At the r²SCAN level, Li4Sr3Si2N6 (C2/m) shows an energy spacing of the two uppermost valence bands of 0.19 eV.
According to r²SCAN+rVV10, RbNpS3 (Pm-3m) has a first-neighbor distance r(Np–S) of 2.59 Å and a first-neighbor distance r(Rb–S) of 3.66 Å.
At the r²SCAN level, FeMnCaGe2 (I-4m2) shows an average Bader charge of Ca of 1.41 e, an average Bader charge of Mn of 0.48 e, an average Bader charge of Fe of 0.19 e and an average Bader charge of Ge of -1.04 e.
According to r²SCAN, AuPt4Sr2Sb3 (P-4m2) has a principal EFG component Vzz at the Sr site of 0.43 ×10²¹ V/m², a ηQ(Sr) of 0.76, an unsigned quadrupole coupling constant (QCC) of Sr of 3.21 MHz and a highest nuclear quadrupole resonance frequency of strontium of 0.509 MHz.
According to r²SCAN, MgSc2NbN4 (P2/m) has a mean Mg Bader volume of 4.6 Å^3, a mean Sc Bader volume of 8.5 Å^3, a mean Nb Bader volume of 10.4 Å^3 and a mean N Bader volume of 13.6 Å^3.
At the r²SCAN level, In4AgPt (P4/mmm) shows a mean Pt Bader volume of 25.7 Å^3, a mean Ag Bader volume of 22.7 Å^3 and a mean In Bader volume of 22.2 Å^3.
At the r²SCAN level, Pd3RhBa2Sb4 (P-4m2) shows a V/N of 24.3 Å3/atom.
According to r²SCAN, ZnMg6CaO8 (P4/mmm) has a Zn 3d electron count per atom (filled states) of 9.9, a zinc 3d band centre (filled states only, valence band top at zero) of -4.64 eV, an O 2p electron count per atom (filled states) of 5.5 and an oxygen 2p band centre (filled states only, valence band top at zero) of -2.67 eV.
According to r²SCAN, Ga3AuPd4La2 (P-4m2) has a DOS(EF) (with SOC) of 0.59 per eV per atom.
According to r²SCAN, Pt5Co5Fe2 (C2/m) has an average Bader charge of Fe of 0.75 e, an average Bader charge of Co of 0.36 e and an average Bader charge of Pt of -0.66 e.
At the HSE level, Ba2LaCrO6 (C2/m) shows a largest sphere-integrated Cr moment magnitude of 0.92 Bohr magnetons.
At the r²SCAN level, Zn2MgSc2 (P4/mbm) shows a partial DOS of Sc 3d states at EF per eV and Sc atom of 1.04 and a partial DOS of Zn 3d states at EF per eV and Zn atom of 0.014.